First-principles data

r2SCAN run on Ag2Au6Sb in Cmmm finished: occupation n_5p per Sb atom = 3.4, occupied Sb 5p band centre relative to E_F = -4.40 eV